Simulation summary

SiCO$_4$ (Cc) was studied in LAK, where its theoretical min. direct gap equals 7.623 eV.

SnHfS$_2$Se$_2$ (P3m1) was studied in r2SCAN+D3(BJ), where its theoretical min. direct gap equals 1.708 eV.

CuAu-ordered Ga$_{0.5}$Al$_{0.5}$N (uniaxial [001] strain of -3%, laterally clamped) was studied in HSE06, where its theoretical min. direct gap equals 4.428 eV.

Within LDA, 2H-WTe2 (P63/mmc) is found to have a theoretical min. direct gap of 1.054 eV.

Within PBE0@PBE, SnCdO2 (P4mm) (on the lattice of SnZnO2) is found to have a theoretical min. direct gap of 2.139 eV.

ordered HfGe$_{0.5}$Si$_{0.5}$O$_4$ (I$\bar{4}$) (+1.6% equibiaxial strain in (001)) was studied in PBE, where its theoretical min. direct gap equals 4.485 eV.

ordered MgSe$_{0.5}$Te$_{0.5}$ (R3m) was studied in PBE0, where its theoretical min. direct gap equals 3.257 eV.

A sheet of HfO2 was studied in PBEsol+SOC, where its theoretical min. direct gap equals 3.478 eV.